Calculated properties

Zr2Al2O7 glass, reaction Zr-O + HCl → Zr-Cl + H-O of one molecule with one Zr-O bond, at one 2.18 Å bond picked as typical, with the attacked Zr bonded to 7 O, and the leaving O to 1 Al and 3 Zr at angles of 99°, 99° and 131° to the bond, in the product by r2SCAN+rVV10 (remark: a learned potential made the glass; other bonds change too; the molecule falls apart with no barrier; the attacked bond doesn't fully break) -> Zr···O separation of the attacked centre and the leaving atom 2.18 Å, internuclear distance r between the attacked zirconium and the chlorine of the attacking molecule 2.79 Å, distance d(Cl–H) between the molecule's Cl and the H being transferred 2.07 Å, O···H distance (leaving atom to transferred atom) 0.97 Å